Calculated properties

Sr2RuCoSi2 (P-4m2) by r2SCAN+rVV10 => density of states within about 0.4 eV of the Fermi level 0.542 states/eV per atom
TaV2Ga (P4/mmm), Sn substituting for Ga, 12.5% Sn by r2SCAN meta-GGA => density of states within about 0.4 eV of the Fermi level 0.809 states/eV per atom
La2Cr2C3 (C2/m), Mo substituting for Cr, 1 in 8 by mBEEF => density of states within about 0.4 eV of the Fermi level 0.635 states/eV per atom
Ti10NiSnSb4 (C2), neutral antisite Ni on the Ti sublattice (NiTi) (15-fold site), calculated in a cell of 32 atoms by HSEsol => density of states within about 0.4 eV of the Fermi level 0.614 states/eV per atom
Y2Rh2Zn (Immm), Al substituting for Zn, 25% Al by DFT (PBEsol) => density of states within about 0.4 eV of the Fermi level 0.539 states/eV per atom
MnCr2WO8 (Cmmm) by DFT (PBEsol) (remark: not the ground state) => density of states within about 0.4 eV of the Fermi level 0.440 states/eV per atom, spin polarisation near the Fermi level 44.28 %, shear modulus (Hill average) 96.43 GPa, Young's modulus (Hill average) 251.2 GPa, largest spin moment on one atom 2.766 μB, Poisson's ratio (Hill average) 0.302
Cu3Al (Pm-3n) by r2SCAN meta-GGA => density of states within about 0.4 eV of the Fermi level 0.269 states/eV per atom
Ba2CuNi3P8 (P-4m2) by SOGGA => density of states within about 0.4 eV of the Fermi level 0.314 states/eV per atom, energy of mixing from BaNi2P4 and BaCu2P4 in the I4/mmm structure -4.576 meV/atom
Fr2AlSb2 (C2/c) by HSE06 hybrid DFT (remark: doubtful: the average over energy may be far from the value at the Fermi level itself, and can even change the other way) => density of states within about 0.4 eV of the Fermi level 0.702 states/eV per atom
Hf2TiRh2NiAl3 (Amm2) by v2-sregTM => density of states within about 0.4 eV of the Fermi level 0.505 states/eV per atom
Hf2AgZn2 (P4/mbm), neutral Ag-site vacancy (VAg), calculated in a cell of 30 atoms by r2SCAN meta-GGA => density of states within about 0.4 eV of the Fermi level 0.590 states/eV per atom
Sc4SeS3 (Cmmm), Cl substituting for S (ClS) (site 1 of 2), 1/12 substitution by HSE06 hybrid DFT => density of states within about 0.4 eV of the Fermi level 0.381 states/eV per atom
Co2AlSi2 (P-3m1), Ag substituting for Co (AgCo), 1/12 substitution by HSE06 hybrid DFT => density of states within about 0.4 eV of the Fermi level 0.184 states/eV per atom
Ag3SnSe3 (R-3), Ga substituting for Sn, 1 in 4 by optB86b-vdW (remark: doubtful: the cells may differ in a second way, such as a distortion that only some of them made, so their differences needn't come from the stated change) => density of states within about 0.4 eV of the Fermi level 0.260 states/eV per atom
Mo4As3P (Pm), Si substituting for As (SiAs) (site 1 of 3), 1/12 substitution by BEEF-vdW => density of states within about 0.4 eV of the Fermi level 0.621 states/eV per atom
PdNi6 (R-3m) by vdW-DF2 => density of states within about 0.4 eV of the Fermi level 1.519 states/eV per atom, spin polarisation near the Fermi level -57.56 %, largest spin moment on one atom 0.646 μB